Computed values

Au2CuAg5 (#25); LDA (remark: doubtful: it includes the strain energy of another functional's geometry); ΔE_f 0.03 eV atom⁻¹
Al3MgSr (#119), neutral V(Mg) defect, cell size N_atoms = 45; r²SCAN-L; DOS within ~0.4 eV of E_F 0.316 states/eV per atom
Nb₂ReS₈Ta (Imm2, No. 44), neutral rhenium-on-sulfur antisite (site 2 of 4), cell size N_atoms = 24; HSE06; DOS within ~0.4 eV of E_F 0.207 states/eV per atom
TiZr3Hf3N7 (#107); r2SCAN; ΔE_f -1.89 eV atom⁻¹